DFT results

Task: estimate the r2SCAN+U result for Mn3CuO4 (C2/m).
Answer: bulk modulus 115 GPa

Task: estimate the DFT (r2SCAN) result for SrCr3Ga5 (Amm2).
Answer: largest atomic moment 2.77 μB, magnetisation 0.00 T, size of the spin polarisation at Fermi level 0.00 % and lead of parallel spins over the best other order -345.1 meV per magnetic atom

Task: estimate the DFT (r2SCAN) result for titanium nickel tin (TiNiSn) (P6_3mc).
Answer: calculated least direct gap 0.47 eV

Q: What does r2SCAN+rVV10 give for Mn3GeTe (P4/nmm)?
A: The density is 5.57 g/cm³, the energy above competing phases is 47 meV/atom and the cohesive energy is 3.69 eV/atom.

Q: What does r2SCAN+rVV10 give for Rb7TlGe7SiTe12 (P1)?
A: The calculated band gap is 1.7 eV.

Task: estimate the DFT (r2SCAN) result for BeBa6Li6B47 (P4mm).
Answer: shear modulus 119 GPa and Young's modulus 279 GPa

Q: What does DFT (r2SCAN) give for Ti5Si2C3 (R-3m)?
A: The density is 4.46 g/cm³, the energy above competing phases is 13 meV/atom, the cohesive energy is 6.46 eV/atom and the states at Fermi level is 0.28 per eV per atom.

Q: What does r2SCAN+U give for Co2SrGeO6 (Cmcm) (NM calculation)?
A: The formation energy is -1.9 eV/atom.

Task: estimate the DFT (r2SCAN) result for WNaSi2 (C2/m).
Answer: volume 19 Å³/atom

Task: estimate the DFT (r2SCAN) result for MoTiN2 (P6_3/mmc).
Answer: magnetic moment 0.0 μB/atom

Q: What does DFT (r2SCAN) give for ZrTi2N4 (P4122)?
A: The magnetic moment is 0.0 μB/atom.

Task: estimate the r2SCAN+rVV10 result for Nb2Mo2Mn8InAlSn2 (P4/mmm).
Answer: largest atomic moment 3.47 μB, magnetisation 1.01 T, size of the spin polarisation at Fermi level 34 % and lead of parallel spins over the best other order 46 meV per magnetic atom

Task: estimate the DFT (r2SCAN) result for a (101)-oriented surface of Ru3Tc (Pmm2).
Answer: surface energy 3.1 J/m2

Q: What does DFT (r2SCAN) give for TiCu2O4 (P2_1/c)?
A: The magnetic moment is 0.0 μB/atom.

Task: estimate the hybrid DFT (HSE06) result for Bi2Mg8Te5 (I-4m2).
Answer: calculated least direct gap 1.53 eV

Q: What does r2SCAN+rVV10 give for LiMo3Se3 (P-3)?
A: The volume is 20 Å³/atom.